With r²SCAN, we obtain for the (30-2) surface of Th3As5S in P21/c (remark: on (30−2), O next to Th, H to As and Th) a r²SCAN barrier height ΔE‡ for dissociating adsorbed H₂O of 0.20 eV and an energy of the H₂O dissociation transition state with the r2SCAN functional of -0.81 eV.